DFT results

* cubic Na2MgCl4 in Fd-3m, cubic, ion: Mg, by: vacancy, directions: 1: a search for hops corrected in HSE06 (with a learned potential, which alone relaxed some or all structures) migration barrier for Mg by vacancies along the easiest path, by HSE06 0.48 eV